First-principles data

1. silicon (Si), Re(i), charge -1, spin 1, about Td symmetry, nucleus: Si with 4 Si at 2.36 Å, 6.08 Å from the atom with the most spin, mean of 24 alike: r2SCAN on HSE06 geometries (remark: sensitive to the k-mesh) net spin within the atom's Voronoi cell 0.006 electrons
2. 4H-silicon carbide, B(C)-O(i) pair, 4H polytype, charge +2, spin 1/2, on the quasi-cubic site of C, about Cs symmetry, nucleus: Si with 4 C at 1.88 to 1.90 Å, 2.91 Å from the atom with the most spin: hybrid DFT (HSE06) net spin within the atom's Voronoi cell 0.006 electrons, s-projected spin magnetization within the atom's PAW sphere -0.001 electrons, l = 1 component of the spin population in the atom's PAW sphere 0.006 electrons, d-orbital spin population in the atom's PAW sphere 0.001 electrons